First-principles data

La₃Ir₂Ga₃ (space group C2/m) by r²SCAN -> orbital-resolved DOS at EF for La 5d (eV⁻¹ per La atom) 0.38, orbital-resolved DOS at EF for La 4f (eV⁻¹ per La atom) 0.070, orbital-resolved DOS at EF for Ir 5d (eV⁻¹ per Ir atom) 0.22, orbital-resolved DOS at EF for Ga 4s (eV⁻¹ per Ga atom) 0.027, orbital-resolved DOS at EF for Ga 4p (eV⁻¹ per Ga atom) 0.39
Ni₁₂Sn₃Sb (space group P4/mmm) by r²SCAN -> 5s orbital population per Sb atom (occupied states) 1.6, barycentre of the filled part of the Sb 5s band referenced to the Fermi energy -11.03 eV, 5p orbital population per Sb atom (occupied states) 3.5, barycentre of the filled part of the Sb 5p band referenced to the Fermi energy -5.51 eV
TaRuSi (space group P6̄2m) by r²SCAN -> 5d orbital population per Ta atom (occupied states) 4.0, barycentre of the filled part of the Ta 5d band referenced to the Fermi energy -3.10 eV, 4d orbital population per Ru atom (occupied states) 7.4, barycentre of the filled part of the Ru 4d band referenced to the Fermi energy -3.14 eV, 3p orbital population per Si atom (occupied states) 2.9, barycentre of the filled part of the Si 3p band referenced to the Fermi energy -4.33 eV
Ba₂In₂Bi₂As (space group C2/m) by r²SCAN+rVV10 -> Vzz(Ba) 2.93 ×10²¹ V/m², asymmetry parameter of the electric field gradient at Ba 0.18, Ba NQCC (absolute value) 16.7 MHz, highest nuclear quadrupole resonance frequency of barium 8.39 MHz, Vzz(In) -3.20 ×10²¹ V/m², asymmetry parameter of the electric field gradient at In 0.30